DFT-PBEsol predicts that ordered GaP0.75Sb0.25 (I-42m, #121) has a ΔHf of -0.3 eV per atom. r2SCAN+SOC gives SrWF6 (P312) a ΔHf of -3.1 eV per atom. DFT-PBEsol predicts that KTiF5 (Immm, #71) has a ΔHf of -3.3 eV per atom. r2SCAN+SOC predicts that Ag2GeS3 (Cc) (remark: doubtful: it includes the strain energy of another functional's geometry) has a ΔHf of -0.3 eV per atom. In experiments on Ag2GeS3 (Cmc21), the formation enthalpy is -0.342 eV/atom (298 K, EMF). DFT-r2SCAN gives In3Ga2P2Sb3 (R3m) a ΔHf of -0.2 eV per atom. DFT-r2SCAN predicts that KRbZnSe2 (Ima2, #46) has a ΔHf of -1.2 eV per atom. DFT (LDA) predicts that Ca2SiO4 (Fddd) has a ΔHf of -3.5 eV per atom. In experiments on Ca2SiO4 (β, P21/c), the formation enthalpy is -538 kcal/mol, or -3.333 eV/atom (single crystal, 298 K). rSCAN predicts that In3Ga2AsSb4 (R3m, #160) (remark: doubtful: it includes the strain energy of another functional's geometry) has a ΔHf of -0.2 eV per atom. DFT (LDA) predicts that LaNiCuZn (R3m, #160) has a ΔHf of -0.3 eV per atom. DFT-PBEsol gives Ba3Sc2ZrS7O2 (C2/m, #12) a ΔHf of -2.1 eV per atom. DFT-r2SCAN gives Mg3NBi (Pm-3m) a ΔHf of -0.7 eV per atom. MACE-MPA-0 (machine-learned potential) gives Hf3ZrAu4Al4 (Imm2, #44) a ΔHf of -0.6 eV per atom.